DFT results

[r2SCAN + Landauer transport] CsCl-type RuAl(110)/12.7 N atoms per nm²/CsCl-type RuAl(110) junction, listed from the bottom up, close-packed rows parallel (remark: this method missed its lab check on sharp joins of pure metals; an idealized interface; it has moments that may be an artifact; a lower structure may exist): resistance–area product (RA) = 3.11 fΩ m², electron reflection coefficient R (mean) = 80.8 %, Landauer conductance divided by cross-sectional area = 0.2601 ×10¹⁵ S/m²
[r2SCAN + Landauer transport] the N-terminated rock-salt TaN(111) / Si-terminated fluorite CoSi2(111) junction, listed from the bottom up, matched at 13:9 surface cells, strained by up to 0.3%, each crystal's close-packed rows turned from the last one's by 14° (remark: this method missed its lab check on sharp joins of pure metals; an idealized interface; a form of nearly equal energy has another resistance; a layer is distorted or partly rebuilt): resistance–area product (RA) = 8.69 fΩ m², mean electron reflectivity (incidence from the lower TaN) = 93.8 %, ⟨R⟩ from the top CoSi2 side = 87.5 %, Landauer conductance divided by cross-sectional area = 0.1042 ×10¹⁵ S/m²
[LAK + Landauer transport] Σ59 (7-13)[11-2] symmetric tilt grain boundary in fcc Au (remark: the same calculation in r2SCAN missed its lab check; a lower structure may exist): resistance–area product (RA) = 0.220 fΩ m², electron reflection coefficient R (mean) = 16.4 %, Landauer conductance divided by cross-sectional area = 0.7433 ×10¹⁵ S/m²
[r2SCAN + Landauer transport] the asymmetric 69° grain boundary (-3 -7 5)/(3 -1 11) in L10 TiAl (remark: this method missed its lab check on pure metals' clean boundaries; without spin, though a magnetic state lies lower; its magnetic state is unsure): resistance–area product (RA) = 1.86 fΩ m², mean electron reflection probability for incidence from the (-3 -7 5) grain = 62.4 %, mean electron reflection probability for incidence from the (3 -1 11) grain = 57.4 %, Landauer conductance divided by cross-sectional area = 0.3218 ×10¹⁵ S/m²